First-principles data

| Compound | System | Method | Remark | Result |
|---|---|---|---|---|
| third transition state in the aqueous cleavage of the Zr-O bond of Zr(OH)3-OZr(OH)3 (a cluster model of ZrO2) by oxalic acid | 3 further explicit waters, etchant at 1 mol/L, a path on which the metal first binds the new group; at this point: Zr-O breaks | B3LYP-D4/C-PCM | - | Zr(central)–O(leaving) bond length 3.176 Å; magnitude of the unstable-mode frequency 116 cm-1 |
| amorphous InGaZnO_x (In/Ga/Zn molar ratio 2/1/2) | Ga atom (bonded to 5 O; 3.70 Å from the defect) at interstitial H (charge -1; as H on metal; nearest metals In at 1.8 Å, Zn at 1.9 Å, Ga at 2.7 Å, Zn at 2.8 Å and In at 3.6 Å) | HSE06 on r2SCAN geometries | such values missed their lab check; a learned potential made the glass; usually not the lowest form at this charge; includes a lasting rearrangement of the glass; the sign means little, as η is near 1 | gallium-71 quadrupolar coupling C_Q 16.2 MHz |
| Ge(100)-(2×1) with one SH and one H on each dimer, all SH on the same side of the dimer row | etch step (*Ge)2(*GeH)Ge(SH) + HF(g) → (*Ge)2GeF(SH) + *GeH2 (HF breaking the Ge-Ge dimer bond), Ge site with initial Ge–S 2.26 Å and Ge–Ge 2.45/2.46/2.50 Å, 1.28 nm² cell | transition-state theory on HSE06-D3(BJ)//r2SCAN+rVV10 | r2SCAN+rVV10 missed its lab check on barriers | base-10 logarithm of the forward rate per unoccupied site in s⁻¹, from the gas at 1 Torr, 25 °C -17.1; base-10 logarithm of the forward rate per unoccupied site in s⁻¹, from the gas at 1 Torr, 250 °C -8.4; base-10 logarithm of the forward rate per unoccupied site in s⁻¹, from the gas at 1 Torr, 600 °C -3.7; log10 of the rate coefficient in s⁻¹ for crossing the activation barrier from the adsorbed state, 25 °C -14.1; log10 of the rate coefficient in s⁻¹ for crossing the activation barrier from the adsorbed state, 250 °C -2.5; log10 of the rate coefficient in s⁻¹ for crossing the activation barrier from the adsorbed state, 600 °C 3.6 |
| Ga-site-doped GaN (P63mc, [Ti]/([Ti]+[Ga]) = 6.25%, N_Ti = 2.7×10²¹ cm⁻³) | periodic neutral doping, host r2SCAN lattice, single mirror plane at the site, without spin-orbit coupling | DFT (r2SCAN) | not checked against measurements; another form is close in energy, and other methods may prefer it; dopant states pin the Fermi level, so the carrier count is an estimate | mean energy of the lowest minority-spin Ti d level in the conduction band above the valence band edge 4.10 eV; lower edge of the lowest minority-spin Ti d band in the conduction band relative to the VBM 3.88 eV; top of the lowest Ti d level in the minority-spin channel of the conduction band above the valence band maximum 4.25 eV; occupation of the lowest Ti d level in the conduction band in the minority-spin channel 0.0 %; localisation on the Ti atom of the lowest minority-spin Ti d band in the conduction band 76 % |